Computed values

[RPBE at r2SCAN's lattice] diamond cubic silicon, H_i-Al_Si complex, charge 0, Cs symmetry: H–Si bond length at the defect (64-site supercell, single k-point) = 1.545 angstrom, Al–H bond length at the defect (64-site supercell, single k-point) = 1.707 angstrom